DFT results

| formula | space group | method | mean atomic volume [Å³ per atom] |
|---|---|---|---|
| Tl3YBi2S6 | C2/m | r2SCAN+rVV10 | 26.4 |